Computed values

[r²SCAN] triclinic manganese gallium oxide (MnGaO₃) (space group #2): theoretical density = 5.75 g/cc, E_compound − E_competing phases = 43 meV/atom, E_coh = 4.96 eV/atom
[PBEsol] orthorhombic Lu-Co-Ga compound Lu₂Co₂Ga (space group #71): formation energy = -0.47 eV/atom